Q: What does HSE06 hybrid DFT give for SrH2PbO2BrCl in Cm (+1% uniaxial strain along [100])?
A: The calculated band gap is 4.40 eV.

Q: What does HSE06 hybrid DFT give for Sc2GaN3 in C2/m?
A: The calculated band gap is 1.65 eV.

In the lab, unstrained SrSe (NaCl type, Fm-3m) shows a band gap of 3.81 eV (single crystal, 2 K, indirect, X conduction band to Γ valence band).
Q: What does mBEEF give for B1 strontium monoselenide (-3.6% (001) biaxial strain, out-of-plane dimension fixed)?
A: The calculated band gap is 2.89 eV.

Task: estimate the HSE06 hybrid DFT result for LiSr2CuO4 in P4/mmm (keeping the LiSr2AgO4 lattice).
Answer: calculated band gap 1.80 eV